Calculated properties

## ordered ZrBr3.5Cl0.5 (P1)
LDA results
E_mix (ref. ZrCl4 and ZrBr4, both P2/c): 1.071 meV atom⁻¹